Calculated properties

K₃NaTh₂Te₆ (#12) | r2SCAN+rVV10 | energy above the ground-state hull: 30 meV/atom | cohesive energy of the solid: 4.05 eV atom⁻¹ | density: 5.08 g cm⁻³ | formation enthalpy with spin-orbit coupling: -1.408 eV atom⁻¹
La₃YAu₂ (#26) | r2SCAN | yttrium electric field gradient (Vzz): -2.80 ×10²¹ V/m² | EFG asymmetry parameter η at the Y site: 0.20
Pt₄AuZn₁₀ (#166) | r2SCAN | shortest Pt–Zn distance: 2.51 Å | shortest Au–Zn distance: 2.60 Å
MgAgP (P63/mmc) | r2SCAN | phosphorus electric field gradient (Vzz): -3.19 ×10²¹ V/m² | EFG asymmetry parameter η at the P site: 0.00